rev-vdW-DF2 run on CaSrRbO₆I (R3, No. 146), at 5 GPa finished: computed direct band gap = 2.176 eV